Crystal & Space group & Method & Result \\
\hline
tetragonal Al2 Co3 Si1 & P4/mmm, no. 123 & DFT (r2SCAN) & interband ε2 (3 eV) 12; interband ε2 (5 eV) 9.3 \\
tetragonal C2 Mn1 Ru1 Y1 & I-4m2, no. 119 & DFT (r2SCAN) & electrons per atom (filled shells, Y 4d) 2.0; band centre from the Fermi level (filled shells, Y 4d) -3.40 eV; electrons per atom (filled shells, Mn 3d) 5.6; band centre from the Fermi level (filled shells, Mn 3d) -3.13 eV; electrons per atom (filled shells, Ru 4d) 6.8; band centre from the Fermi level (filled shells, Ru 4d) -3.96 eV \\
orthorhombic Ba2 K1 Se5 U1 & Immm, no. 71 & r²SCAN+rVV10 & energy above hull 61 meV/atom; cohesive energy 4.59 eV/atom; density 4.92 g/cm³; formation energy with spin-orbit coupling -1.832 eV/atom \\
tetragonal Au2 S4 Sr1 & I4$_{1}$/a, no. 88 & r²SCAN shifted to the HSE06 gap & calculated onset above band gap 0.39 eV; onset of direct absorption at 10 per μm 2.25 eV; direct absorption at 589 nm 4.5 per μm; efficiency of an ideal solar cell 0.5 μm thick by direct absorption 19.7 % \\
monoclinic Co1 Ge2 O6 Zn1 & P2$_{1}$/c, no. 14 & r²SCAN+U & largest spin moment within a sphere 2.62 μB; best other order less best altermagnet -2.3 meV per magnetic atom \\
cubic Ce1 Zn1 & Pm-3m, no. 221 & DFT (r2SCAN) & permittivity at 633 nm (ε1) -3.4; permittivity at 633 nm (ε2) 21 \\
orthorhombic Ca1 Ga1 Ge1 & Imm2, no. 44 & DFT (r2SCAN) & reflectance (450 nm) 47 %; reflectance (550 nm) 42 %; reflectance (633 nm) 44 %; reflectance (650 nm) 44 % \\
K3CuF7 & P4/mbm & DFT (r2SCAN) & nearest neighbours (Cu–F) 1.76 Å; nearest neighbours (K–F) 2.62 Å \\
orthorhombic Mn1 O6 Y3 & Cmc2$_{1}$, no. 36 & r²SCAN+U & energy above hull 80 meV/atom; density 5.32 g/cm³ \\
triclinic C$_{9}$H$_{12}$O$_{5}$ & P-1, no. 2 & r²SCAN+rVV10 & bulk modulus 15 GPa \\
monoclinic C4 O3 Zr8 & C2/m, no. 12 & DFT (r2SCAN) & permittivity at 633 nm (ε1) -6.7; permittivity at 633 nm (ε2) 19 \\
nitronium nitrate (N$_{2}$O$_{5}$) & - & r²SCAN+rVV10 & electron mass (in the ab plane) 8.8 m_e; electron mass (along c) 6.1 m_e \\
hexagonal Cr1 Ge3 Sm1 & P6$_{3}$/mmc, no. 194 & DFT (r2SCAN) & bulk modulus 85 GPa \\
cubic Fe4 La1 O12 Sr3 & Im-3m, no. 229 & r²SCAN+U & site moments (Fe) 3.62 μB; site moments (O) 0.09 μB \\
trigonal Ag1 Ba1 Bi1 Cl6 & P-31c, no. 163 & r²SCAN+rVV10 & mean Bader charge (Ag) 0.67 e; mean Bader charge (Ba) 1.62 e; mean Bader charge (Bi) 1.72 e; mean Bader charge (Cl) -0.67 e \\
eta-carbide W$_{3}$Mn$_{3}$C & - & DFT (r2SCAN) & plasma frequency 1.91 eV; rms Fermi velocity 2.30 ×10⁵ m/s; resistivity times mean free path 34.9 ×10⁻¹⁶ Ω m²; spin polarisation of current 5 % \\